Simulation summary

HSEsol gives the (100) surface of Ti2In5 (P4/mbm) (9.9 Å film) an average DOS within approximately ±0.2 eV of the Fermi level of 0.591 states/eV per atom.
DFT (r2SCAN) gives a substitutional Cu impurity at the Rh site (Cu_Rh) in SnRhZr6 (Pm-3, no. 200) (1 out of 4) an a of 5.528 Å, a doped-site bond distance d_avg, averaged over the 12 nearest neighbours of 3.100 Å and a relative change in volume per atom of 0.270 %.
DFT (PBEsol) gives Pb substituting for Ga in Ta2GaC MAX phase (P63/mmc) (1 in 8) an average DOS within approximately ±0.4 eV of the Fermi level of 0.374 states/eV per atom.
DFT (r2SCAN) predicts that a neutral missing Ge atom (v_Ge) (site 5 of 5) in SnGe9 (Imm2, no. 44) (30-atom cell, Ge-rich growth conditions) has an E_form of 2.91 eV.
DFT (PBEsol) gives a (11-20) slab of Al3GaP2As2 (P3m1, no. 156) (film thickness 3.9 Å) an ionization potential (IP) of 5.80 eV.
HSE12s predicts that ScNi2P2 (P-3m1) has an average DOS within approximately ±0.4 eV of the Fermi level of 0.559 states/eV per atom.
DFT (r2SCAN) gives a (110) slab of PtTa (P4/nmm, no. 129) (film thickness 9.4 Å) an E_vac − E_F of 4.71 eV.
hybrid DFT (HSE06) gives a (110) slab of CrScO4 (I41/amd, no. 141) (film thickness 7.2 Å) (remark: doubtful: the run may have ended in a false, metastable or unconverged electronic or spin state) a computed bandgap of 0.00 eV.
vdW-DF2 predicts that a (10-10) slab of Sn2Al3RuY3 (P-62m, no. 189) (film thickness 6.2 Å) has an E_vac − E_F of 3.43 eV.
HSE12s+SOC gives MoTa3Si2 (Fmm2, no. 42) a computed bandgap of 0.00 eV.
PET-MAD-S 1.6 (machine-learned potential) predicts that Nb substituting for V in TiVMo6 (P4/mmm) (1 in 4) has a substitution energy E_sub of 0.24 eV.
r2SCAN+SOC predicts that Zn5Au4Y2 (Fmmm, no. 69) has an average DOS within approximately ±0.4 eV of the Fermi level of 0.336 states/eV per atom.
DFT (r2SCAN) gives a (010) slab of InCuPd4 (C2/m, no. 12) (film thickness 7.6 Å) a computed bandgap of 0.00 eV.
SevenNet-l3i5 (machine-learned potential) predicts that Y4Ba2Se5S (C2/m, no. 12) has a volume of 27.1 Å3/atom.
PBEsol+D3 gives a (10-10) slab of wurtzite LiBr (film thickness 7.2 Å) an ionization potential (IP) of 7.17 eV.
vdW-DF3-opt1 predicts that LaPd2Ga (P63/mmc) has an average DOS within approximately ±0.2 eV of the Fermi level of 0.526 states/eV per atom.
hybrid DFT (HSE06) gives a substitutional Rb impurity at the Ba site (Rb_Ba) in Na3Ba3SbBi2 (P31m, no. 157) (1 out of 9) a computed largest E_g near the Fermi energy of 1.132 eV and a computed highest occupied to lowest unoccupied eigenvalue gap of 0.000 eV.
As measured, TaKO3 (Pm-3m) has a band gap of 3.6 eV (n-type). hybrid DFT (HSE06) predicts that a substitutional W impurity at the Ta site (W_Ta) in perovskite TaKO3 (1 out of 8) has a computed largest E_g near the Fermi energy of 2.825 eV and a computed highest occupied to lowest unoccupied eigenvalue gap of 0.000 eV.
DFT (r2SCAN) gives a neutral missing Cu atom (v_Cu) in CuAg2 (P4/mmm, no. 123) (simulation box of 24 atoms) (remark: doubtful: the cell, or its vacuum, may be too small for this result) an average displacement of first-nearest-neighbor atoms away from the defect site of -0.029 Å and a largest displacement magnitude among host-lattice atoms of 0.051 Å.
N12 predicts that a (110) slab of Y5Te (P4/mmm, no. 123) (film thickness 13.4 Å) has an average DOS within approximately ±0.2 eV of the Fermi level of 1.544 states/eV per atom.
PBEsol+DMFT predicts that a (010) slab of V2NiO6 (Amm2, no. 38) (film thickness 10.7 Å) has a largest local d moment surviving at long times in the paramagnet of 1.891 μB and an instantaneous d-shell moment (maximum over sites) of 1.930 μB.
hybrid DFT (HSE06) predicts that a neutral Zn-on-Hg antisite in HgZn3STe3 (Amm2) (32-atom cell) has an average displacement of first-nearest-neighbor atoms away from the defect site of -0.154 Å and a largest displacement magnitude among host-lattice atoms of 0.168 Å.
DFT (PBEsol) gives a (100) slab of PdKCsH4 (I-4m2, no. 119) (film thickness 9.1 Å) a specific surface energy of 0.15 J/m².
r2SCAN+SOC predicts that Ca4LaY3Te7S (C2/m) (middle pair) (remark: doubtful: it includes the strain energy of another functional's geometry) has a pair association energy (negative favors association) of 0.225 eV.
DFT (r2SCAN) predicts that a neutral missing Al atom (v_Al) (next to 10 Al and 4 Cr) in Al2Cr (Cmcm, no. 63) (simulation box of 48 atoms) has an average DOS within approximately ±0.4 eV of the Fermi level of 0.327 states/eV per atom, a spin polarisation near the Fermi level of -0.44 %, a net spin magnetic moment per cell of 0.171 μB and a highest spin moment of any atom of 2.594 μB.
DFT (r2SCAN) gives a (101) slab of FeBaP (P4/nmm, no. 129) (film thickness 10.6 Å) (remark: doubtful: the cell isn't fully relaxed) a computed bandgap of 0.00 eV.
DFT (r2SCAN) gives a substitutional Pt impurity at the Ru site (Pt_Ru) in RuLaBa2O6 (R-3, no. 148) (1 out of 4) (remark: not the ground state) an a of 6.084 Å, a c-axis lattice parameter of 14.70 Å, a doped-site bond distance d_avg, averaged over the 6 nearest neighbours of 1.989 Å and a relative change in volume per atom of 0.122 %.
DFT (r2SCAN) gives a neutral Ga antisite on the Fe site (Ga_Fe) in Ga2CoIr2FeHf2 (P-4m2, no. 115) (simulation box of 32 atoms) (remark: doubtful) an average displacement of first-nearest-neighbor atoms away from the defect site of 0.063 Å and a largest displacement magnitude among host-lattice atoms of 0.077 Å.
PET-MAD-S 1.6+D3(BJ) (machine-learned potential) predicts that a nanosheet of SnCd2Br6 (C2/m, no. 12) (1L nanosheet) has a cleaving energy of 0.21 J/m².
DFT-LDA predicts that Pb substituting for As (site 2 of 5) in BeAs2 (C2/c) (1 in 16) (remark: doubtful: it includes the strain energy of another functional's geometry) has a substitution energy E_sub of 1.36 eV.
DFT (r2SCAN) predicts that a (0001) slab of Rh9TaPu2 (P-3m1, no. 164) (film thickness 13.6 Å) (remark: doubtful) has an average DOS within approximately ±0.2 eV of the Fermi level of 1.825 states/eV per atom.
Experimentally, bulk Au2Al (phase not stated) has a band gap of 0 eV (metallic, no gap). vdW-DF-cx gives the (100) surface of MoSi2-type Au2Al (I4/mmm) (10.0 Å film) a computed bandgap of 0.00 eV.